DFT results

| Compound | Symmetry | Functional | Density [g/cm³] | Energy above competing phases [meV/atom] | Cohesive energy [eV/atom] |
|---|---|---|---|---|---|
| hexagonal As1 Ba1 | P6̄2m, hexagonal | r²SCAN+rVV10 | 4.92 | 1 | 3.94 |